- silicon carbide (space group P63mc, #186), C-site N at the C-core 90° partial (Shockley type, basal plane), 4H polytype, Burgers vector 1/3⟨1-100⟩, line along ⟨11-20⟩, glide plane (0001), core structure: glide set, with the single-period reconstruction, one defect per 12.3 Å of line: HSE06 on r2SCAN geometries (remark: the same calculation in r2SCAN missed its lab check in Si; the clean core has a lower form, which was corrected for) defect–dislocation binding energy at EF = EV + 0.51 eV, positive for attraction 0.55 eV, defect–dislocation binding energy at EF = EV + 2.61 eV, positive for attraction 2.28 eV